Simulation summary

the gas-phase dissociative electron attachment e⁻ + IrCp(C2H4)(CO) → Ir(C2H4)(CO)⁻ + Cp was studied in PBE0-D3(BJ)//ωB97X-D3(BJ) (remark: not checked against measurements), where its thermochemical threshold energy at 0 K equals 2.51 eV.
the formation of the Si(NH3)⁺/F⁻ ion pair in electron collisions with free SiF(NH3) molecules was studied in B2GP-PLYP-D3(BJ)//ωB97X-D3(BJ) (remark: not checked against measurements), where its thermochemical threshold energy at 0 K equals 8.87 eV.
Within B2GP-PLYP-D3(BJ)//ωB97X-D3(BJ), the VH⁺ + H + 2e⁻ channel in electron ionization of gaseous VH2 (remark: not checked against measurements) is found to have a thermochemical threshold energy at 0 K of 9.32 eV.
Within r²SCAN-D4//ωB97X-D3(BJ), gas-phase I⁺ formation via e⁻ + CrI → Cr + I⁺ + 2e⁻ (remark: not checked against measurements; includes a large, rough spin-orbit shift) is found to have a thermochemical threshold energy at 0 K of 12.98 eV.
Within PBE0-D3(BJ)//ωB97X-D3(BJ), the formation of the TiOCl⁺/Cl⁻ ion pair in electron collisions with free TiOCl2 molecules (remark: not checked against measurements) is found to have a thermochemical threshold energy at 0 K of 9.05 eV.
dissociative electron attachment to gas-phase Si(SiH3)3 producing Si(SiH3)2⁻ and SiH3 was studied in CCSD(T)//ωB97X-D3(BJ) (remark: not checked against measurements), where its thermochemical threshold energy at 0 K equals 0.60 eV.
Within PBE0-D3(BJ)//ωB97X-D3(BJ), the gas-phase dissociative ionization e⁻ + TeO(OH)2 → TeO(OH)⁺ + OH + 2 e⁻ (remark: not checked against measurements) is found to have a thermochemical threshold energy at 0 K of 11.88 eV.
the ScCl2(OH2)⁺ + Cl + 2e⁻ channel in electron ionization of gaseous ScCl3(OH2) was studied in ωB97M-V//ωB97X-D3(BJ) (remark: not checked against measurements), where its thermochemical threshold energy at 0 K equals 11.48 eV.
the gas-phase dissociative ionization e⁻ + Ta(NtBu)(NEt2)2 → Ta(NEt2)2⁺ (rearranged) + NtBu + 2 e⁻ was studied in r²SCAN-D4//ωB97X-D3(BJ) (remark: not checked against measurements; a ground state's spin is unsure), where its thermochemical threshold energy at 0 K equals 11.28 eV.
Within ωB97M-V//ωB97X-D3(BJ), the gas-phase dissociative ionization e⁻ + FeBr2 → FeBr + Br⁺ + 2 e⁻ (remark: not checked against measurements; a ground state's spin is unsure) is found to have a thermochemical threshold energy at 0 K of 15.83 eV.
Within CCSD(T)//ωB97X-D3(BJ), e + CHF2CN → CN + CHF2+ + 2e (dissociative ionization, gas phase) (parent molecule: difluoroacetonitrile) is found to have a thermochemical threshold energy at 0 K of 13.46 eV.
Within CCSD(T)//ωB97X-D3(BJ), the formation of the ZrCl⁺/I⁻ ion pair in electron collisions with free ZrClI molecules (remark: not checked against measurements) is found to have a thermochemical threshold energy at 0 K of 7.51 eV.
Within CCSD(T)//ωB97X-D3(BJ), the electron-attachment-induced cleavage of vapor-phase ZrCl(NH2)3 into neutral Zr(NH2)3 and the atomic chlorine anion (remark: not checked against measurements) is found to have a thermochemical threshold energy at 0 K of 1.69 eV.
dissociative electron capture by gaseous InH2Cl to give InHCl⁻ and atomic hydrogen was studied in PBE0-D3(BJ)//ωB97X-D3(BJ) (remark: not checked against measurements), where its thermochemical threshold energy at 0 K equals 0.68 eV.
Within r²SCAN-D4//ωB97X-D3(BJ), dissociative electron capture by gaseous RhF2(NH2) to give RhF(NH2)⁻ and atomic fluorine (remark: not checked against measurements; a ground state's spin is unsure) is found to have a thermochemical threshold energy at 0 K of 1.91 eV.
Within PBE0-D3(BJ)//ωB97X-D3(BJ), the gas-phase dissociative ionization e⁻ + TaCl4(SMe) → TaCl3(SMe) + Cl⁺ + 2 e⁻ (remark: not checked against measurements) is found to have a thermochemical threshold energy at 0 K of 16.59 eV.
Within CCSD(T)//ωB97X-D3(BJ), the appearance of O⁺ from gaseous WO(OH) under electron impact (co-products: W(OH) + 2 e⁻) (remark: not checked against measurements; a ground state's spin is unsure) is found to have a thermochemical threshold energy at 0 K of 21.16 eV.
Within PBE0-D3(BJ)//ωB97X-D3(BJ), the gas-phase dissociative electron attachment e⁻ + Ti(OMe)3 → Ti(OMe)2⁻ + OCH3 (remark: not checked against measurements) is found to have a thermochemical threshold energy at 0 K of 4.05 eV.
the formation of the HfBr⁺/O⁻ ion pair in electron collisions with free HfOBr molecules was studied in CCSD(T)//ωB97X-D3(BJ) (remark: not checked against measurements), where its thermochemical threshold energy at 0 K equals 13.13 eV.
Within r²SCAN-D4//ωB97X-D3(BJ), the electron-induced dipolar dissociation of gaseous Zr(OH)2 into Zr(OH)⁺ and OH⁻ (remark: not checked against measurements; a ground state's spin is unsure) is found to have a thermochemical threshold energy at 0 K of 9.92 eV.
the gas-phase dissociative ionization e⁻ + BF3(OMe2) → BF3 + Me2O⁺ + 2 e⁻ was studied in CCSD(T)//ωB97X-D3(BJ) (remark: not checked against measurements), where its thermochemical threshold energy at 0 K equals 10.53 eV.
Within PBE0-D3(BJ)//ωB97X-D3(BJ), the HfCl(NH3)⁺ + Cl + 2e⁻ channel in electron ionization of gaseous HfCl2(NH3) (remark: not checked against measurements) is found to have a thermochemical threshold energy at 0 K of 10.79 eV.
Within r²SCAN-D4//ωB97X-D3(BJ), the gas-phase ion-pair formation e⁻ + AlMe2(NiPr2) → AlMe(NiPr2)⁺ + CH3⁻ + e⁻ (remark: not checked against measurements) is found to have a thermochemical threshold energy at 0 K of 8.96 eV.
the gas-phase dissociative electron attachment e⁻ + Sn(nBu)Cl3 → Sn(nBu)Cl2 + Cl⁻ was studied in B2GP-PLYP-D3(BJ)//ωB97X-D3(BJ) (remark: not checked against measurements), where its thermochemical threshold energy at 0 K equals 0.23 eV.
the gas-phase dissociative electron attachment e⁻ + OPh → Ph⁻ + O (parent molecule: phenoxyl radical) was studied in ωB97M-V//ωB97X-D3(BJ) (remark: not checked against measurements), where its thermochemical threshold energy at 0 K equals 4.38 eV.
Within B2GP-PLYP-D3(BJ)//ωB97X-D3(BJ), the gas-phase dissociative ionization e⁻ + SiF4(NMe3) → SiF3(NMe3)⁺ + F + 2 e⁻ (remark: not checked against measurements) is found to have a thermochemical threshold energy at 0 K of 11.53 eV.
the gas-phase dissociative ionization e⁻ + ZnCl2(SMe2) → ZnCl2⁺ + Me2S + 2 e⁻ was studied in ωB97M-V//ωB97X-D3(BJ) (remark: not checked against measurements), where its thermochemical threshold energy at 0 K equals 12.49 eV.
the gas-phase dissociative ionization e⁻ + HfMeF2 → HfF2⁺ + CH3 + 2 e⁻ was studied in CCSD(T)//ωB97X-D3(BJ) (remark: not checked against measurements), where its thermochemical threshold energy at 0 K equals 10.67 eV.
the gas-phase DEA reaction e⁻ + NiBr → Ni + Br⁻ was studied in ωB97M-V//ωB97X-D3(BJ) (remark: not checked against measurements), where its thermochemical threshold energy at 0 K equals 0.22 eV.
Within r²SCAN-D4//ωB97X-D3(BJ), the EI fragmentation MnBr(CO)4 + e⁻ → [CO]⁺ + MnBr(CO)3 + 2e⁻ (gas phase) (remark: not checked against measurements) is found to have a thermochemical threshold energy at 0 K of 15.05 eV.
Within r²SCAN-D4//ωB97X-D3(BJ), the gas-phase dissociative electron attachment e⁻ + SiH(OEt) → SiH⁻ + OEt (remark: not checked against measurements; a structure keeps a stray imaginary mode) is found to have a thermochemical threshold energy at 0 K of 2.92 eV.
Within B2GP-PLYP-D3(BJ)//ωB97X-D3(BJ), the gas-phase ion-pair formation e⁻ + BMe(OH) → B(OH)⁺ + CH3⁻ + e⁻ (remark: not checked against measurements) is found to have a thermochemical threshold energy at 0 K of 11.97 eV.